First-principles data

crystal, system, method, remark, jump length across the barrier [Å], max net atomic shift over the hop (glass atoms only) [Å], single-hop migration barrier from the shallower site (coarser settings) [eV], energy barrier for that single jump from its lower-energy side at coarser settings [eV]
amorphous SnO2, "one H2 molecule, at one cell's bottleneck, in a ring of 4 Sn and 4 O atoms, centred 1.82 Å from the nearest atom of the undisturbed glass, closest contact H to O 1.87 Å", r²SCAN+rVV10, "a learned potential made the glass; bonds of the glass change; for the intact gas, which may also react with the glass", 3.1, 0.5, 0.40, 0.69
amorphous As2Se3 network, "one H2O molecule, at the bottleneck of one simulation cell, centered 2.18 Å from the nearest atom of the unperturbed glass, shortest guest–host contact H···Se 2.28 Å", r²SCAN+rVV10, a learned potential made the glass, 2.8, 1.0, 0.09, 0.24
amorphous La2Si2O7 network, "one Ne atom, at one cell's bottleneck, in a ring of 2 La, 3 Si and 5 O atoms, centred 0.88 Å from the nearest atom of the undisturbed glass, closest contact Ne to Si 2.48 Å", r²SCAN+rVV10, a learned potential made the glass; bonds of the glass change, 5.2, 1.6, 1.21, 1.34
amorphous TiSi2O6 network, "one CO2 molecule, at one cell's bottleneck, in a ring of 7 Si and 7 O atoms, centred 1.74 Å from the nearest atom of the undisturbed glass, closest contact C to O 2.56 Å", r²SCAN+rVV10, "a learned potential made the glass; for the intact gas, which may also react with the glass", 4.2, 1.0, 0.31, 1.27
amorphous Sc2O3 network, "one N2 molecule, at one cell's bottleneck, in a ring of 4 Sc and 4 O atoms, centred 0.56 Å from the nearest atom of the undisturbed glass, closest contact N to Sc 2.19 Å", r²SCAN+rVV10, "a learned potential made the glass; bonds of the glass change; for the intact gas, which may also react with the glass; a lower path may be missing", 2.5, 1.2, 0.23, 0.82
amorphous MgSiO3 network, "one Kr atom, at one cell's bottleneck, in a ring of 2 Mg, 3 Si and 5 O atoms, centred 1.69 Å from the nearest atom of the undisturbed glass, closest contact Kr to O 2.57 Å", r²SCAN+rVV10, a learned potential made the glass; bonds of the glass change; counted from a lower form of the glass, 5.0, 0.6, 0.70, 3.41
borosilicate glass with four B to 15 Si (modelled as Si30B8O72), "one He atom, at one cell's bottleneck, in a ring of 6 Si, 2 B and 8 O atoms, centred 2.07 Å from the nearest atom of the undisturbed glass, closest contact He to O 2.26 Å", r²SCAN+rVV10, the glass is a bond-switching model, 4.7, 0.1, 0.18, 0.29